Calculated properties

| compound | space group | functional | remark | formation enthalpy [eV per atom] |
|---|---|---|---|---|
| tetragonal GaAl4As5 | #82 | DFT (r2SCAN) | - | -0.60 |
| tetragonal Au2ZnSnTe4 | #121 | hybrid DFT (HSE06) | doubtful: it includes the strain energy of another functional's geometry | -0.24 |